Computed values

Task: estimate the r²SCAN result for B₄Li₈Ni₂Rh₅ (Amm2).
Answer: calculated electronic band gap 0.0 eV

Task: estimate the HSEsol result for CsSe₆Sn₂Tl (P-31m).
Answer: calculated electronic band gap 1.3 eV

Task: estimate the r2SCAN linear response result for ClTi (C2/m).
Answer: Curie-Weiss temperature from linear response -1391 K

Task: estimate the PBE result for Os₅Ta₃ (Cmmm).
Answer: volume per atom 16 A^3/atom

Q: What does HSEsol give for BaGeMg₄Sb₂ (P4/mmm)?
A: The total magnetic moment per atom is 0.0 μB/atom.

Q: What does optB86b-vdW give for Cl₂O₃Si₂ (P321)?
A: The calculated difference between the minimum direct gap and the fundamental band gap of the freestanding monolayer is 0.00 eV, the isolated-layer ionization energy IE (work function if metallic) is 8.19 eV, the vacuum potential step across an isolated monolayer is 0.00 eV, the calculated bandgap difference ΔEg (isolated layer minus bulk crystal) is 0.34 eV and the 2D magnetization M2D of a freestanding layer is 0 μB per nm².

Q: What does PBE linear response give for FeGeIr (F-43m) (transition: Curie)?
A: The Curie-Weiss temperature from linear response is 882 K, the width of the magnon spectrum calculated by linear response is 206 meV and the spin-wave stiffness D from linear response is 489 meV Å².

Experiment gives MnO3Y (hexagonal, P63cm) an optical gap of 1.28 eV (single crystal, 298 K, absorption edge).
Task: estimate the r2SCAN+U result for orthorhombic MnO₃Y (Pnma).
Answer: calculated electronic band gap 0.5 eV

Task: estimate the PBE result for PdPtSnTm (F-43m).
Answer: ρ_calc 12.72 g/cm³, formation energy with respect to competing phases 30 meV/atom and total DOS at the Fermi energy 0.44 per eV per atom

Q: What does r²SCAN give for Mn₂SSe₂ (P-1)?
A: The volume per atom is 20 A^3/atom.

Q: What does PBE give for Au₂Cr (P6/mmm)?
A: The volume per atom is 17 A^3/atom.

Q: What does HSEsol give for BaHfTe3 (P63/mmc)?
A: The formation enthalpy is -1.3 eV/atom.

Q: What does r²SCAN give for BOs₂Si (Pnma)?
A: The volume per atom is 12 A^3/atom.

Q: What does HSE06 give for RuSi4P4 (Cc)?
A: The calculated lowest direct bandgap is 2.15 eV.

Task: estimate the r2SCAN+rVV10 result for Ge₂I₆Ru (R-3).
Answer: ρ_calc 5.57 g/cm³, formation energy with respect to competing phases 82 meV/atom and E_coh per atom 2.81 eV/atom

In experiments on PbSnF4 (fluorite, Fm-3m), the band gap is 3.5 eV (quenched to room temperature).
Task: estimate the HSE06 result for α-PbSnF4 (P4/nmm).
Answer: calculated lowest direct bandgap 4.46 eV